Crystal, Space group, System, Method, Surface energy γ relative to the bulk crystal and gas-phase H₂ [J/m²]
wurtzite SiGe(11-20) slab, "P6₃mc, no. 186", "slab thickness 5.9 Å, H-passivated", SevenNet-0 (machine-learned potential), 0.134
R8 Ge(10-10) slab, -, "slab thickness 6.4 Å, H-passivated", PET-OMat-S (machine-learned potential), 0.286